Calculated properties

At the HSE06//r2SCAN+rVV10 level, the removal of one surface atom as H2O(g) on fluorinated anatase TiO₂ (001) surface (4.7 terminal F/nm²) with 3.1 HF/nm² adsorbed (simulation cell with a 1.28 nm² cross-section parallel to the surface) (remark: not checked against measurements; a rebuilt layer, which a real surface needn't reach; an upper bound) shows a removal energy at the easiest site found, with any ligands taken from the surface of 0.97 eV.
According to RPBE//r2SCAN+rVV10, the removal of one surface atom as Ta(g) on Ta(110) slab, initially bare, with O surface coverage of 13.0 atoms per square nanometre (simulation cell with a 0.92 nm² cross-section parallel to the surface) (remark: not checked against measurements; an upper bound) has a removal energy at the easiest site found, with any ligands taken from the surface of 7.43 eV.